{"formula": "hcp Co", "sg": "P63/mmc", "case": "(0001) surface, 10.1 Å film", "xc": "WC", "near-Fermi-level density of states (DOS, window half-width ≈ 0.2 eV) [states/eV per atom]": 0.994, "spin polarisation near the Fermi level [%]": -67.84, "maximum spin magnetic moment on a single atom [μ_B]": 1.742}